{"compound": "CuLiRbF6", "space_group": "Imma", "method": "r2SCAN shifted to the HSE06 gap", "refractive index n (λ = 589 nm)": 0.84}
{"compound": "RbTe3", "space_group": "C2/m", "method": "r2SCAN+rVV10 shifted to the HSE06 gap", "refractive index n (λ = 589 nm)": 2.95}
{"compound": "CrTi5P6O24", "space_group": "P1", "method": "r2SCAN+U shifted to the HSE06 gap", "refractive index n (λ = 589 nm)": 1.25}
{"compound": "Cu3NaK4F12", "space_group": "Im-3m", "method": "r2SCAN shifted to the HSE06 gap", "refractive index n (λ = 589 nm)": 1.06}